{"formula": "gas-phase reaction Ir(hfac)(CO)₂ + CH₄ → IrH(hfac)(CH₃)(CO)₂", "case": "hfac: hexafluoroacetylacetonate", "xc": "ωB97X-D3(BJ)", "partial charge on the product's iridium atom (Hirshfeld scheme) [e]": 0.22}